Within DFT-PBEsol, V₂CaB₆ in Immm is found to have a volume of 9.5 Å³ per atom.